PBE predicts that MgGaAlO<sub>4</sub> (space group Imma) has a m<sub>e</sub>* of 0.32 mₑ.